Simulation summary

Si on C's site near the interface of nitrided SiO2 on the polar faces of 4H-SiC, 3.1 Å into the 4H-SiC from interface 2, the C face, (000-1), of 4H-SiC against nitrided SiO2, at a site bonded to 4 Si / HISS (remark: one site in one model; includes a wider rearrangement of the stack; not converged with the cell's size; a broken-symmetry spin state; the same calculation in HSE06 missed its lab check) / spacing of the (q/q−1) and (q+1/q) charge transition levels, U_eff = ε(q/q−1) − ε(q+1/q), at q = +3: 0.11 eV / spacing of the (q/q−1) and (q+1/q) charge transition levels, U_eff = ε(q/q−1) − ε(q+1/q), at q = +2: -0.27 eV